[r²SCAN] La2Rh3InAs4 (space group P-4m2): Fermi-level density of states = 0.37 per eV per atom